Simulation summary

According to CCSD(T)//ωB97X-D3(BJ), the gas-phase ligand exchange AlCl3 + SiH3N(CH3)2 → Al(N(CH3)2)Cl2 + SiH3Cl (remark: not checked against measurements) has a reaction enthalpy at 298 K of 11.1 kJ/mol. According to r2SCAN-D4//ωB97X-D3(BJ), the reaction of Rh(CH2CHCH2)3 with HCl to form Rh(CH2CHCH2)2Cl and CH3CHCH2 in the gas phase (remark: the same calculation in ωB97M-V missed its lab check on transition metals' reaction enthalpies) has a reaction enthalpy at 298 K of -44.5 kJ/mol. At the ωB97M-V//PBE0-D3(BJ) level, the gas-phase reaction SeF2 + NH3 → SeF(NH2) + HF (remark: not checked against measurements) shows a reaction enthalpy at 298 K of -49.0 kJ/mol, a Gibbs energy of reaction at 298 K and 1 bar of -47 kJ/mol, a Gibbs energy of reaction at 500 K and 1 bar of -46 kJ/mol and a Gibbs energy of reaction at 700 K and 1 bar of -46 kJ/mol. At the ωB97M-V//ωB97X-D3(BJ) level, the abstraction In(CH3)3(g) + H(g) → In(CH2)(CH3)2(g) + H2(g) shows a reaction enthalpy at 298 K of -12.3 kJ/mol, a Gibbs energy of reaction at 100 °C and 1 bar of -20.8 kJ/mol, a Gibbs energy of reaction at 200 °C and 1 bar of -23.7 kJ/mol, a Gibbs energy of reaction at 300 °C and 1 bar of -26.8 kJ/mol and a Gibbs energy of reaction at 400 °C and 1 bar of -29.9 kJ/mol. According to ωB97M(2)//PBE0-D3(BJ), the gas-phase reaction Lu(NEtMe)3 → Lu(NHMe)(NEtMe)2 + C2H4 (remark: not checked against measurements) has a reaction enthalpy at 298 K of 88.0 kJ/mol. At the CCSD(T)//PBE0-D3(BJ) level, the gas-phase reaction WOBr → WO + Br (remark: not checked against measurements; spin-orbit coupling is treated only roughly; a ground state's spin is unsure) shows a reaction enthalpy at 298 K of 364.9 kJ/mol. According to ωB97M-V//PBE0-D3(BJ), the gas-phase reaction Hf(MeCp)(OiPr)3 → Hf(MeCp)H(OiPr)2 + Me2CO (remark: not checked against measurements) has a reaction enthalpy at 298 K of 199.6 kJ/mol, a Gibbs energy of reaction at 298 K and 1 bar of 145 kJ/mol, a Gibbs energy of reaction at 500 K and 1 bar of 107 kJ/mol and a Gibbs energy of reaction at 700 K and 1 bar of 68 kJ/mol. At the ωB97M(2)//PBE0-D3(BJ) level, the gas-phase reaction Ti(N(CH3)2)4 → Ti(CH3NCH2)(N(CH3)2)2 + HN(CH3)2 (remark: not checked against measurements) shows a reaction enthalpy at 298 K of 208.7 kJ/mol. According to PBE0-D3(BJ), the gas-phase reaction Hf(NHtBu)(NMe2)3 → Hf(NH2)(NMe2)3 + Me2C=CH2 (remark: not checked against measurements) has a reaction enthalpy at 298 K of 75.3 kJ/mol and a reaction entropy at 298 K and 1 bar of 202 J/(mol K). According to CCSD(T)//ωB97X-D3(BJ), the gas-phase oxygen transfer MoO2I2 + CO → MoOI2 + CO2 (remark: the same calculation in ωB97M-V missed its lab check on transition metals' reaction enthalpies) has a reaction enthalpy at 298 K of 67.5 kJ/mol. According to ωB97M-V//PBE0-D3(BJ) in PySCF, the gas-phase reaction SiH2Cl2 + H2O → SiH2Cl(OH) + HCl has a reaction enthalpy at 298 K of -8.9 kJ/mol. At the PBE0-D3(BJ) level, the gas-phase reaction BH2N(CH3)2 → CH3NCH2 + BH3 (remark: not checked against measurements) shows a reaction enthalpy at 298 K of 274.0 kJ/mol and a reaction entropy at 298 K and 1 bar of 159 J/(mol K). According to r2SCAN-D4//PBE0-D3(BJ), the gas-phase reaction Sn(hfac)2 + H2O → Sn(OH)(hfac) + Hhfac (hfac: hexafluoroacetylacetonato) (remark: not checked against measurements) has a reaction enthalpy at 298 K of 58.5 kJ/mol. According to CCSD(T)//PBE0-D3(BJ), the gas-phase reaction SiH(NMe2)3 + HF → SiHF(NMe2)2 + HNMe2 (remark: not checked against measurements) has a reaction enthalpy at 298 K of -88.1 kJ/mol. According to PBE0-D3(BJ)//ωB97X-D3(BJ), the gas-phase reaction C6H5NH2 + cyclo[OSiH2OSiH2] → C6H5NHSiH2OSiH2OH (second reactant: a molecular model of a siloxane ring of two Si; surface modeled: silica) (remark: not checked against measurements) has a reaction enthalpy at 298 K of -98.6 kJ/mol. At the PBE0-D3(BJ)//ωB97X-D3(BJ) level, the gas-phase reaction between VOCl3 and NH3 yielding the addition product V(NH2)(OH)Cl3 (remark: not checked against measurements) shows a reaction enthalpy at 298 K of 86.2 kJ/mol. According to ωB97M-V//ωB97X-D3(BJ) (ωB97X-V for some structures), the gas-phase oxidative addition Ru(cymene) + HCl → RuH(cymene)Cl (cymene: p-cymene) (remark: this method missed its lab check on transition metals' reaction enthalpies) has a reaction enthalpy at 298 K of -238.5 kJ/mol, a Gibbs energy of reaction at 100 °C and 1 bar of -178.3 kJ/mol, a Gibbs energy of reaction at 200 °C and 1 bar of -161.6 kJ/mol, a Gibbs energy of reaction at 300 °C and 1 bar of -144.8 kJ/mol and a Gibbs energy of reaction at 400 °C and 1 bar of -127.9 kJ/mol. At the PBE0-D3(BJ) level, the gas-phase reaction HfI4 + H2S → HfI3(SH) + HI (remark: not checked against measurements) shows a reaction enthalpy at 298 K of 50.0 kJ/mol and a reaction entropy at 298 K and 1 bar of 25 J/(mol K). According to ωB97M-V//PBE0-D3(BJ), the gas-phase reaction Al(CH2CHCH2)(CH3)2 → Al(CH2CHCH)(CH3) + CH4 (remark: not checked against measurements) has a reaction enthalpy at 298 K of 87.7 kJ/mol. At the PW6B95-D3(BJ)//ωB97X-D3(BJ) level, the bimolecular gas-phase exchange NbCl5 + SiH2Cl2 → NbHCl4 + SiHCl3 (remark: not checked against measurements) shows a reaction enthalpy at 298 K of 11.7 kJ/mol. According to r2SCAN-D4//ωB97X-D3(BJ), the gas-phase oxidative addition IrCp(CO) + SiH2Cl2 → IrH(SiHCl2)Cp(CO) (remark: the same calculation in ωB97M-V missed its lab check on transition metals' reaction enthalpies; strong spin-orbit coupling is left out) has a reaction enthalpy at 298 K of -315.7 kJ/mol. At the r2SCAN-D4//ωB97X-D3(BJ) level, the gas-phase reaction HfCl4 + SiH(OSiH3)3 → Hf(Si(OSiH3)3)Cl3 + HCl (second reactant: a molecular model of a hydride; surface modeled: silica) (remark: not checked against measurements; the new group bends back onto the metal, which a surface may not allow) shows a reaction enthalpy at 298 K of 223.1 kJ/mol. At the CCSD(T)//PBE0-D3(BJ) level, the gas-phase reaction ReO3(OiPr) → ReO3H + Me2CO (remark: not checked against measurements) shows a reaction enthalpy at 298 K of 128.0 kJ/mol. According to PW6B95-D3(BJ)//ωB97X-D3(BJ), the oxidative addition reaction Fe(CO)4 + H2 → FeH2(CO)4 in the gas phase (remark: the same calculation in ωB97M-V missed its lab check on transition metals' reaction enthalpies) has a reaction enthalpy at 298 K of -69.3 kJ/mol.